Simulation summary

PBEsol+DMFT run on K3Cu2O4 in Cmcm finished: largest lasting magnetic moment of any d shell in the paramagnetic regime = 0.760 μ_B, highest instantaneous on-site magnetic moment of the d electrons = 0.905 μ_B